According to DFT-PBE, a (001) slab of B33 ZrNi (film thickness 6.1 Å) has an electronic DOS in a window of about ±0.2 eV centered on the Fermi energy of 1.110 states/eV per atom.
At the DFT (LDA) level, Ru2Al3 (I4/mmm) shows an electronic DOS in a window of about ±0.2 eV centered on the Fermi energy of 0.260 states/eV per atom.
According to DFT-r2SCAN, a (0001) slab of 4H-Ag (P6_3/mmc) (film thickness 16.4 Å) has an electronic DOS in a window of about ±0.2 eV centered on the Fermi energy of 0.279 states/eV per atom.
According to DFT-PBE, a (010) slab of TiTaSi4 (Amm2) (film thickness 7.1 Å) has an electronic DOS in a window of about ±0.2 eV centered on the Fermi energy of 0.461 states/eV per atom.
At the r2SCAN+SOC level, a (110) slab of AgCuNiSn (about 9 Å thick, with antimony in place of the outermost tin) shows an electronic DOS in a window of about ±0.2 eV centered on the Fermi energy of 0.408 states/eV per atom.
At the DFT-PBEsol level, a (010) slab of W2MoGeSi5 (Cm) (film thickness 6.8 Å) shows an electronic DOS in a window of about ±0.2 eV centered on the Fermi energy of 0.719 states/eV per atom.
At the vdW-DF-C09 level, a (11-20) slab of LaY (P-6m2) (film thickness 10.7 Å) shows an electronic DOS in a window of about ±0.2 eV centered on the Fermi energy of 1.548 states/eV per atom.
At the DFT-PBEsol level, HfZrCN (R3m) shows an electronic DOS in a window of about ±0.2 eV centered on the Fermi energy of 0.240 states/eV per atom and a ⟨vF⟩ of 8.489 10⁵ m/s.
At the WC level, SnSi4C3Ge2 (R3m) shows an electronic DOS in a window of about ±0.2 eV centered on the Fermi energy of 0.127 states/eV per atom.
At the DFT-PBE level, a (100) slab of Au9HgSn2 (C2) (film thickness 4.4 Å) (remark: doubtful) shows an electronic DOS in a window of about ±0.2 eV centered on the Fermi energy of 0.280 states/eV per atom.
At the DFT-PBE level, La3Ni2B2N3 (I4/mmm) shows an electronic DOS in a window of about ±0.2 eV centered on the Fermi energy of 0.373 states/eV per atom.
At the DFT-PBEsol level, TiW6 (C2/m) shows an electronic DOS in a window of about ±0.2 eV centered on the Fermi energy of 0.483 states/eV per atom.
According to vdW-DF-cx, an atomically thin sheet of WSTe (Pm) (N = 2 layers) has an electronic DOS in a window of about ±0.2 eV centered on the Fermi energy of 0.277 states/eV per atom.
According to DFT (LDA), a (110) slab of B2 AlRu (Pm-3m) (film thickness 4.2 Å) has an electronic DOS in a window of about ±0.2 eV centered on the Fermi energy of 1.538 states/eV per atom.
At the PBE+D3(BJ) level, a sheet of NiBNBi (P4/nmm) (2 layers) shows an electronic DOS in a window of about ±0.2 eV centered on the Fermi energy of 0.234 states/eV per atom.
According to optB88-vdW, the (11-20) surface of TiTaC (P3m1) (7.6 Å film) has an electronic DOS in a window of about ±0.2 eV centered on the Fermi energy of 0.763 states/eV per atom.